DFT results

Formula, Method, Volume [Å³ per atom]
layered LiRhO2, DFT-PBEsol, 9